Simulation summary

* Hf3C2N (space group C2/m, no. 12), biaxial ε∥ = +0.75%, (010) plane: PBE mean density of states in a window of roughly ±0.4 eV centred on EF 0.195 states/eV per atom
* ordered In0.5Ga0.5S0.5Se0.5, freestanding sheet, in-plane εxx = εyy = -1%: r2SCAN (remark: doubtful) VBM depth below vacuum 6.0 eV
* ordered WS1.5Se0.5, freestanding sheet, uniaxially strained in-plane by +1%, normal to a shortest lattice vector, remaining dimensions unchanged: r2SCAN (remark: doubtful) conduction band minimum below the vacuum level 3.6 eV
* TaTiC2 (space group P-6m2), at 3 GPa: r2SCAN N(EF) 0.441 states/eV per atom, average vF 5.258 10⁵ m/s
* K6TiMnO7 (space group Pc, no. 7): PBE+U a 6.629 Å, b-axis lattice constant 9.302 Å, unit cell dimension c 11.37 Å, lattice angle β of the conventional cell 123.2 deg
* ScAlO3 (space group R3c, no. 161): r2SCAN E_form -3.5 eV/atom
* PtNiSi2 (space group Pmn2_1, no. 31), -1% axial strain in the [100] direction: PBEsol mean density of states in a window of roughly ±0.2 eV centred on EF 0.289 states/eV per atom, E_strained − E_unstrained 0.588 meV atom⁻¹, uniaxial stress (+ tensile, − compressive) -1.270 GPa
* Pb2SnTiO6 (space group Pmm2, no. 25): LAK E_form -2.2 eV/atom
* Ti4NbN5 (space group C2/m, no. 12), +2.25% equibiaxial strain in (100), other strain components zero: PBE mean density of states in a window of roughly ±0.2 eV centred on EF 0.465 states/eV per atom, E_strained − E_unstrained 18.44 meV atom⁻¹, ⟨σ∥⟩ (tension positive) 13.62 GPa
* Cd5SeTe4 (space group R3m): PBE mh* (harmonic average over directions) 0.117 m₀
* VSiC2 (space group P63mc): PET-OMat-S (machine-learned potential) elastic tensor component C44 54.28 GPa, Poisson's ratio (Voigt–Reuss–Hill average) 0.308, speed of sound (longitudinal, polycrystalline) 8.932 km/s, S-wave velocity of the polycrystalline material 4.707 km/s, Debye temperature derived from elastic moduli 703.0 K
* Pb3F5I (space group Cmc2_1, no. 36): r2SCAN a 4.341 Å, b-axis lattice constant 7.441 Å, unit cell dimension c 22.61 Å, crystallographic density Dx 7.672 g/cm3, average nearest-neighbour interatomic distance 2.491 Å, distance from lead to the closest atom in its first coordination shell 2.315 Å